Simulation summary

crystal; space group; system; method; result
Al₆PAs₃Sb₂; #6; neutral vacant antimony site (Va_Sb) (site 1 of 2), 24-atom supercell; SCAN; calculated gap between filled and empty levels 0.000 eV
TaNbO₅; #5; nitrogen incorporated on the oxygen sublattice (N_O) (site 2 of 6), doped with 10% nitrogen; HSE; "calculated gap between filled and empty levels 1.559 eV; net spin moment of the cell 1 μB; largest spin moment on one atom 0.557 μB"
GdCu₄In; #216; neutral copper-on-indium antisite (Cu_In), 24-atom supercell; HSE; calculated gap between filled and empty levels 0.000 eV
AuPO4; C2/c; Ge substituting for Au, 1 in 6; r²SCAN+rVV10; calculated gap between filled and empty levels 0.782 eV